DFT results

Calculations on rock-salt calcium sulfide (Fm-3m, #225) (+1.5% biaxial strain in the (001) plane) with PBEsol yield a crystallographic density D_x of 2.617 g/cm³, a mean nearest-neighbor separation of 2.802 Å, a minimum distance from S to its nearest neighbors of 2.802 Å, a longest S bond length in the first coordination shell of 2.858 Å and an out-of-plane strain ε_⊥ for the (001) orientation of -0.490 %. Experimentally, unstrained CaS (oldhamite, Fm-3m) has a density of 2.59 g/cm³ (calculated from X-ray cell).
With PBEsol, we obtain for MoRhAl2 (P4/mmm, #123) a D(E) averaged from about 0.2 eV below to about 0.2 eV above E_F of 0.569 states/eV per atom, a Fermi-surface average of v_F of 5.725 10⁵ m/s, a Hill shear modulus of 99.11 GPa, an aggregate Young's modulus Y (VRH) of 253.9 GPa, an elastic tensor component C11 of 347.7 GPa and an elastic tensor component C12 of 81.54 GPa.
With vdW-DF-cx, we obtain for GeSiC2 (P-4m2) (+1% uniaxial strain along [001]) an average volume per atom of 11 A^3/atom.
With SevenNet-l3i5 (machine-learned potential), we obtain for body-centered cubic molybdenum (+1.5% shear strain between [110] and [001]) an energy difference ΔE with respect to the unstrained lattice of 0.180 meV per atom and a shear stress of 0.246 GPa.
With LDA, we obtain for Na (Im-3m) a bulk modulus B of 9 GPa. As measured, it has a bulk modulus of 6.4 GPa (298 K, isothermal).
Calculations on tungsten (W) (P6/mmm, #191) with PBEsol (remark: doubtful: the cell is unstable against strain in DFT) yield an elastic tensor component C11 of 356.8 GPa, an elastic tensor component C12 of 351.6 GPa, an elastic tensor component C13 of 133.8 GPa, an elastic tensor component C33 of 691.1 GPa and an elastic tensor component C44 of -87.24 GPa.
With PBE, we obtain for Hf2Cd (I4/mmm, #139) (on the lattice of Hf2Cu) a D(E) averaged from about 0.2 eV below to about 0.2 eV above E_F of 0.741 states/eV per atom and a Fermi-surface average of v_F of 4.112 10⁵ m/s.
Calculations on ZnGeN2 (R-3m) (-2.4% biaxial strain in the (0001) plane) with PBEsol yield an elastic tensor component C33 of 476.8 GPa, an elastic tensor component C44 of 62.81 GPa, an energy difference ΔE with respect to the unstrained lattice of 20.35 meV per atom, a mean biaxial stress (tension positive) of -14.19 GPa, a Voigt-Reuss-Hill Poisson ratio ν_VRH of 0.299 and a longitudinal sound speed in the polycrystalline material of 7.415 km s⁻¹.